Calculated properties

Within HSE06 hybrid DFT, CaAgFeF₆ (No. 102) is found to have a size of the largest magnetic moment inside any iron atomic sphere of 4.13 Bohr magnetons.

SrVHO2 (P4/mmm) was studied in HSE06 hybrid DFT, where its calculated min. direct gap equals 2.49 eV.

Within r2SCAN meta-GGA, Rh₂Pt₆Zn (No. 136) is found to have a D(EF) of 1.02 per eV per atom.

Sr₃AuGe₃ (No. 12) was studied in r2SCAN meta-GGA, where its formation energy equals -0.74 eV atom⁻¹.

Tl₂FeRhO₆ (No. 146) was studied in r2SCAN+U, where its V/N equals 11.7 Å3/atom.

Within r2SCAN+U+rVV10, CoSiC₄O₄F₃ (No. 64) is found to have a number of 2p electrons per oxygen atom in filled states of 4.3, an occupied O 2p band centre relative to the VBM of -5.70 eV, a number of 2p electrons per fluorine atom in filled states of 5.6 and an occupied F 2p band centre relative to the VBM of -4.93 eV.

Within HSE06 hybrid DFT, LiBaAuSe₂ (No. 67) is found to have a calculated min. direct gap of 1.93 eV, a calculated Eg^SOC of 1.61 eV and a calculated lowest direct bandgap including spin-orbit interaction of 1.80 eV.

Within r2SCAN meta-GGA, K₂HAsO₄·6H₂O (No. 9) is found to have a formation energy of -1.26 eV atom⁻¹.